Compound, Symmetry, Theory, Remark, Mean altermagnetic spin-splitting energy calculated with the HSE06 hybrid functional [eV]
silver chromium diselenide, #186, a test of r²SCAN's magnetic order (no splitting calculated), -, 0.000
TaMo2O6, #102, a study of an altermagnet's splitting in HSE06 (with r²SCAN+U's k-mesh correction), -, 0.093
iron(II) fluoride, #74, a test of r²SCAN+U's magnetic order (no splitting calculated), -, 0.000
Sr2Mg2Mn2Ge3, #107, a study of an altermagnet's splitting in HSE06 (with r²SCAN's k-mesh correction), from a coarse k-mesh, 0.081
MnTcO3, #62, a study of an altermagnet's splitting in HSE06 (with r²SCAN+U's k-mesh correction), from a coarse k-mesh, 0.049
MnFeO2(OH)2, #4, a test of r²SCAN+U's magnetic order (no splitting calculated), -, 0.000
CoCrO(PO4), C2/c, a study of an altermagnet's splitting in HSE06 (with r²SCAN's k-mesh correction), from a coarse k-mesh, 0.100
MnFeF6, #147, a test of r²SCAN+U's magnetic order (no splitting calculated), -, 0.000
copper hydroxyfluoride, #14, a study of an altermagnet's splitting in HSE06 (with r²SCAN's k-mesh correction), from a coarse k-mesh, 0.071
MnWCl7, P42/mmc, a study of an altermagnet's splitting in HSE06 (with r²SCAN+rVV10's k-mesh correction), from a coarse k-mesh, 0.117
manganese(II) iodate, #4, a study of an altermagnet's splitting in HSE06 (with r²SCAN's k-mesh correction), from a coarse k-mesh, 0.036
La2CuRuO6, P-1, a test of r²SCAN's magnetic order (no splitting calculated), -, 0.000
Sr3NiRu2O9, #165, a study of an altermagnet's splitting in HSE06 (with r²SCAN's k-mesh correction), from a coarse k-mesh, 0.012
Li3Ni2TaO6, #70, a study of an altermagnet's splitting in HSE06 (with r²SCAN+U's k-mesh correction), from a coarse k-mesh, 0.038
LiTiCl3, #70, a test of r²SCAN+U+rVV10's magnetic order (no splitting calculated), -, 0.000
NiFeSe4, #14, a study of an altermagnet's splitting in HSE06 (with r²SCAN's k-mesh correction), from a coarse k-mesh, 0.060
LiMn2AgSb2, #93, a study of an altermagnet's splitting in HSE06 (with r²SCAN's k-mesh correction), from a coarse k-mesh, 0.074
Co2ICl3, #5, a study of an altermagnet's splitting in HSE06 (with r²SCAN's k-mesh correction), from a coarse k-mesh, 0.064
Nb2VS4, Pc, a study of an altermagnet's splitting in HSE06 (with r²SCAN+rVV10's k-mesh correction), -, 0.029
OsOF3, #9, a study of an altermagnet's splitting in HSE06 (with r²SCAN+rVV10's k-mesh correction), -, 0.071
MgMnTe2, #58, a study of an altermagnet's splitting in HSE06 (with r²SCAN+rVV10's k-mesh correction), -, 0.098
MgMn2O4, I41/amd, a study of an altermagnet's splitting in HSE06 (with r²SCAN's k-mesh correction), from a coarse k-mesh, 0.085
SrCuF4, #140, a test of r²SCAN's magnetic order (no splitting calculated), -, 0.000
LiCa2FeN2, #136, a test of r²SCAN's magnetic order (no splitting calculated), -, 0.000